YSn2 (Cmcm), (150) surface | r²SCAN | work function 4.03 eV
Al$_{3}$NiMg(30$\bar{2}$) surface (P2$_{1}$/m), spin-restricted | r²SCAN | work function 3.61 eV
NiCoSi$_{4}$(101) surface (P4/mmm), spin-restricted | r²SCAN | work function 5.00 eV
Cu$_{4}$YSi$_{2}$(150) surface (Cmmm) | r²SCAN | work function 4.19 eV
AuMoTi$_{2}$(110) surface (P4/mmm) | r²SCAN | work function 4.34 eV
BiHgNa$_{3}$(100) surface (P2$_{1}$/m) | r²SCAN+rVV10 | work function 2.79 eV
Sr3CaIr2O9 (P-3m1), (01-12) surface | r²SCAN | work function 4.08 eV
NiAs-type manganese monoantimonide(10$\bar{1}$0) surface (P6$_{3}$/mmc) | r²SCAN | work function 4.64 eV